DFT results

Compound  Space group  System  Functional  Remark  Result
SrLa5Au6  Cmmm  (100) surface, 7.9 Å film  HSE06 hybrid DFT  -  electronic density of states near the Fermi level (within about 0.2 eV) 0.639 states/eV per atom
CoPdP  P4/nmm  -  r²SCAN+rVV10  -  electronic density of states near the Fermi level (within about 0.2 eV) 0.248 states/eV per atom
InGa3AsSb3  Cm  (010) surface, 13.8 Å film  BEEF-vdW  doubtful  electronic density of states near the Fermi level (within about 0.2 eV) 0.399 states/eV per atom
RuCo2Cu  I-4m2, #119  (100)-oriented surface, film 7.0 angstroms in thickness  DFT (PBEsol)  -  electronic density of states near the Fermi level (within about 0.2 eV) 1.472 states/eV per atom; spin polarization near the Fermi level -20.96 %; maximum local spin moment 1.779 μB
NbMo3  Fm-3m, #225  (110)-oriented surface, film 6.7 angstroms in thickness  DFT (PBEsol)  -  electronic density of states near the Fermi level (within about 0.2 eV) 1.148 states/eV per atom
TiAl6  C2/m, #12  (100)-oriented surface, film 4.7 angstroms in thickness  r2SCAN meta-GGA  doubtful  electronic density of states near the Fermi level (within about 0.2 eV) 0.561 states/eV per atom
Ir3Se2Te4  C2/m, #12  -  r2SCAN meta-GGA  -  electronic density of states near the Fermi level (within about 0.2 eV) 0.176 states/eV per atom
PtIn2  Fm-3m, #225  (311)-oriented surface, film 5.8 angstroms in thickness  DFT-LDA  -  electronic density of states near the Fermi level (within about 0.2 eV) 0.640 states/eV per atom